First-principles data

At the DFT-HSE06 level, substitutional Sn on the Ga or In site at the In$_{0.5}$Ga$_{0.5}$P/GaAs(001) heterointerface (1.56×10¹⁴/cm²) shows a segregation energy E$_{seg}$ from the GaAs interior of -0.06 eV, a segregation energy E$_{seg}$ from the In$_{0.5}$Ga$_{0.5}$P interior of -0.12 eV and a solute energy within In$_{0.5}$Ga$_{0.5}$P referenced to that within GaAs of 0.06 eV.